Computed values

| Crystal | Symmetry | System | Theory | Interstitial E_f at E_F = E_g/2 (elemental chemical potential) [eV] |
|---|---|---|---|---|
| Y3BiO6 | R-3 | cadmium in an interstitial position (Cd_i) | the study of a defect (r2SCAN, against HSE06's band edges) | 2.80 |
| IrN2 | P21/c | interstitial Ni | the study of a defect (r2SCAN, against HSE06's band edges) | 6.27 |
| MgHg3Se4 | P-43m | manganese in an interstitial position (Mn_i) | the study of a defect (r2SCAN+rVV10, against HSE06's band edges) | -1.42 |